Computed values

compound; space group; theory; calculated band gap E_g [eV]
SnTl2KBr6; P2_1/c; r2SCAN+rVV10; 0.34